| crystal | case | theory | remark | surface excess stress parallel to the cell edge of length 7.17 Å (positive values indicate tension) [N/m] | surface stress τ transverse to the 7.17 Å unit-cell edge (τ > 0 tensile) [N/m] | absolute shear surface stress along the 7.17 Å lattice vector [N/m] |
|---|---|---|---|---|---|---|
| unsupported (111) nanosheet comprising 5 cationic layers of orthorhombic Pca21-ZrO$_{2}$ | polar c axis, F⁻ adsorption on the positive face and H⁺ adsorption on the negative face, 1 of each per 46 Å² surface cell | r2SCAN+rVV10 | not checked against measurements | 4.15 | 2.85 | 0.07 |